{"formula": "orthorhombic Fe₅Al₆", "sg": "Immm, no. 71", "case": "(100) surface", "xc": "r2SCAN", "surface energy [J/m2]": 1.69}
{"formula": "hexagonal Mg₃₈TeSe₃₁S₆", "sg": "P-6, no. 174", "case": "(10-10) surface", "xc": "r2SCAN", "surface energy [J/m2]": 0.63}
{"formula": "rhombohedral Ba₃B₂Te₆", "sg": "R-3c, no. 167", "case": "(10-14) surface", "xc": "r2SCAN", "surface energy [J/m2]": 0.24}
{"formula": "Zr2C", "sg": "P-3m1", "case": "(01-13) surface", "xc": "r2SCAN", "surface energy [J/m2]": 1.75}
{"formula": "Cs13NaMgGe16", "sg": "P21/c", "case": "(210) surface", "xc": "r2SCAN", "remark": "may be polar", "surface energy [J/m2]": 0.26}
{"formula": "orthorhombic Na₃Ca₂TaO₆", "sg": "Fddd, no. 70", "case": "(010) surface", "xc": "r2SCAN", "surface energy [J/m2]": 0.80}
{"formula": "tetragonal Fe₁₃Co₃", "sg": "P4/mmm, no. 123", "case": "(001) surface", "xc": "r2SCAN", "surface energy [J/m2]": 2.64}
{"formula": "tetragonal Nb₅Hg₂Te₂", "sg": "I4/mmm, no. 139", "case": "(001) surface", "xc": "r2SCAN+rVV10", "surface energy [J/m2]": 0.31}
{"formula": "orthorhombic Sr₂SiO₄", "sg": "Pnma, no. 62", "case": "(210) surface", "xc": "r2SCAN", "surface energy [J/m2]": 0.91}
{"formula": "hexagonal TiTaN₂", "sg": "P-6m2, no. 187", "case": "(10-10) surface", "xc": "r2SCAN", "surface energy [J/m2]": 2.79}
{"formula": "tetragonal Tl₄TiO₄", "sg": "I-4, no. 82", "case": "(312) surface", "xc": "r2SCAN", "remark": "perhaps lowered by a distortion", "surface energy [J/m2]": 0.25}
{"formula": "orthorhombic BeGeAs₂", "sg": "Pna2₁, no. 33", "case": "(120) surface", "xc": "r2SCAN", "surface energy [J/m2]": 0.80}
{"formula": "ZrNbTe8", "sg": "P4/mcc", "case": "(100) surface", "xc": "r2SCAN+rVV10", "surface energy [J/m2]": 0.33}
{"formula": "cubic Ti₄Ir₇Ge₆", "sg": "Im-3m, no. 229", "case": "(111) surface", "xc": "r2SCAN", "surface energy [J/m2]": 1.70}
{"formula": "monoclinic Cu₆Sn₅", "case": "(001) surface", "xc": "RPBE", "surface energy [J/m2]": 0.59}
{"formula": "monoclinic AgCuSnTe₃", "sg": "P2₁/m, no. 11", "case": "(102) surface", "xc": "r2SCAN+rVV10", "surface energy [J/m2]": 0.34}